Calculated properties

Cs2ZnCdAs2 (P-4m2) was studied in HSE06, where its alloy formation enthalpy from the P4/nmm parent compounds CsCdAs and CsZnAs equals 20.07 meV atom⁻¹.